Calculations on ordered Hf$_{0.5}$Zr$_{0.5}$Se$_{3}$ (Pm, No. 6) with derived from a calculation of effective masses (r2SCAN on HSE06+D3's structure, without spin-orbit coupling) yield an electron mass in the lightest direction within the layers in r2SCAN of 0.12 mₑ and a ratio of the heaviest to the lightest electron mass within the layers in r2SCAN of 56.8.